DFT results

Cr(110)/BaWO4(101) by r²SCAN+rVV10 with HSE06 band edges → n-type SBH 1.02 eV
NbGe2(0001) (P6_222)/LaPd3(111) (Pm-3m) by r²SCAN+rVV10 → work of separation 2.70 J/m2, d_min (film–substrate) 2.44 Å, work function of the film minus that of the substrate 0.688 eV